tetragonal Sn2Pr2Ca(110) surface (space group P4/mbm) by r²SCAN → surface formation energy 1.04 J/m^2
monoclinic Sn3In2S7(100) surface (space group P21/m) by r²SCAN+rVV10 → surface formation energy 0.40 J/m^2
monoclinic Ni6FeZr2(100) surface (space group C2/m) by r²SCAN → surface formation energy 2.33 J/m^2
orthorhombic InScN2(100) surface (space group Pmc21) by r²SCAN → surface formation energy 1.65 J/m^2